DFT results

MACE-MPA-0 (machine-learned potential) gives hexagonal CoMnP (P$\bar{6}$2m, #189) (-0.75% axial strain in the [1$\bar{1}$00] direction) an E$_{strained}$ − E$_{unstrained}$ of 0.456 meV per atom and a tension-positive uniaxial stress of -1.747 GPa.
MACE-MPA-0 (machine-learned potential) gives C2SiN4 (Cc) (+0.75% shear strain between [010] and [001]) an E$_{strained}$ − E$_{unstrained}$ of 0.127 meV per atom and a tangential stress of 0.702 GPa.
PET-OMat-S (machine-learned potential) predicts that Dy2IrNi (Fm-3m) (+1.5% uniaxial strain along [001], other dimensions held) has an E$_{strained}$ − E$_{unstrained}$ of 2.221 meV per atom and a tension-positive uniaxial stress of 2.385 GPa.
revPBE predicts that CoZn (P-6m2) (+2.25% biaxial strain in the (0001) plane) (remark: doubtful) has an E$_{strained}$ − E$_{unstrained}$ of 10.55 meV per atom.